Calculated properties

Q: What does rev-vdW-DF2 give for the band of the symmetric N-C stretch of CH3 bonded to N (3 modes per cell) at the reacting site after the step La-O-H* + Hf(NMe2)4 → La-O-Hf(NMe2)3* + HNMe2 (earlier: LaCp3 binds at O-H and loses Cp as CpH, then H2O replaces the grafted group's Cp with OH, releasing CpH (twice)) on α-cristobalite SiO2(101) slab bearing 4.9 single silanols (≡Si-OH) per square nanometer of surface (1.6 nm² cell) (remark: other bonds also changed, which the equation doesn't show; the product may have lower forms)?
A: The mean length of the bonds involved in the stretch is 1.458 Å.

Task: estimate the PBEsol result for the band of the C-C stretch of CH bonded to two C and Pt (mixed with the bend of CH bonded to two C and Pt; the 3rd highest in wavenumber of 4 such; one mode per cell) at the reacting site after the step Pt(MeCp)Me3 → C9H15Pt* + H* (Pt(MeCp)Me3 dissociates at a C-H bond of the ring's methyl) on Ru(0001) + 1/4 ML O (hcp hollows, 2×2) (1.0 nm² cell) (remark: the product may have lower forms).
Answer: mean length of the bonds involved in the stretch 1.457 Å

Q: What does rev-vdW-DF2 give for the band of the Si-Cl stretch of Cl bonded to Si (one mode per cell) at the reacting site after the step SiHCl3(g) → SiHCl2* + Cl* (at two neighbouring top atoms (bare Si and bare Si)) on otherwise H-covered Si(111) (1.2 nm² cell) (remark: the product may have lower forms)?
A: The mean length of the bonds involved in the stretch is 2.102 Å.

Q: What does rev-vdW-DF2 give for the band of the antisymmetric Si-N stretch of N bonded to three Si (mixed with the skeletal bend at Si bonded to four N; the lower in wavenumber of 2 such; one mode per cell) at the reacting site after the step SiMe3(NMe2) → SiMe3* + NMe2* on clean β-Si3N4(0001) slab (1.5 nm² cell) (remark: the product may have lower forms)?
A: The mean length of the bonds involved in the stretch is 1.783 Å.

Q: What does rev-vdW-DF2 give for the band of the antisymmetric Al-C stretch of CH3 bonded to Al (mixed with the skeletal bend at Al bonded to two C and two O; one mode per cell) at the reacting site before the step O-H* + O-AlMe2* → (O)2AlMe* + CH4 (earlier: AlMe3 monomer binds at O-H and loses Me as CH4) on amorphous InGaZnO4 with 6.9 OH per nm² (1.2 nm² cell) (remark: one small patch, and a learned potential made the glass)?
A: The mean length of the bonds involved in the stretch is 1.978 Å.

Q: What does rev-vdW-DF2 give for the band of the symmetric N-H stretch of weakly hydrogen-bonded NH2 bonded to Hf (one mode per cell) at the reacting site before the step N-H* + N-Hf(NH2)3* → (N)2Hf(NH2)2* + NH3 (earlier: HfCl4 binds at N-H and loses Cl as HCl, then NH3 replaces the grafted group's Cl with NH2, releasing HCl (three times)) on AlN(10-10), with one NH2 on each top Al and one H on each top N (0.9 nm² cell)?
A: The mean length of the bonds involved in the stretch is 1.025 Å.

Q: What does PBEsol give for the band of the Al-O stretch of O bonded to Al and two Hf (mixed with the skeletal bend at Hf bonded to C and six O; one mode per cell) at the reacting site after the step O-H* + AlMe3 → O-AlMe2* + CH4 on hydroxylated monoclinic HfO2(-111), with 2.3 terminal OH and 2.3 bridging OH per nm² (1.3 nm² cell) (remark: the product may have lower forms)?
A: The mean length of the bonds involved in the stretch is 1.778 Å.

Task: estimate the rev-vdW-DF2 result for the band of the O-H stretch of hydrogen-bonded OH bonded to two Al (the lower in wavenumber of 2 such; one mode per cell) on a-Al2O3 (7.2 OH/nm²) (1.1 nm² cell) (remark: one small patch, and a learned potential made the glass).
Answer: mean length of the bonds involved in the stretch 0.996 Å

Task: estimate the r2SCAN+rVV10 result for the band of the antisymmetric N-C stretch of CH3 bonded to N (mixed with the rock of CH3 bonded to N; one mode per cell) at the reacting site after the step SiMe3(NMe2) → SiMe3* + NMe2* on O/W(110) (2×1), 0.5 ML in threefold hollow sites (1.1 nm² cell) (remark: the product may have lower forms).
Answer: mean length of the bonds involved in the stretch 1.468 Å, bond-projected interatomic force constant in Cartesian coordinates 17.4 eV/Å² and contribution of the assigned motion to the band 49 %